Simulation summary

When hexagonal Cu2SrZn3 [P6/mmm] is calculated with DFT (PBE) (remark: doubtful: it includes the strain energy of another functional's geometry), the E_mix (ref. SrCu5 and SrZn5, both P6/mmm) is -15.16 meV per atom.